Computed values

- *CH3C(CH2)C(C)CH2 → *CH2C(C)C(CH2)CH2 + *H over Ru(10-15): harmonic transition-state theory on RPBE//rev-vdW-DF2 log10 k_fwd (s⁻¹) at 200 °C 4.4, log10 k_fwd (s⁻¹) at 300 °C 5.8, log10 k_fwd (s⁻¹) at 400 °C 6.9, log10 of the reverse reaction rate per site in s⁻¹ at unit coverages and 300 °C 5.8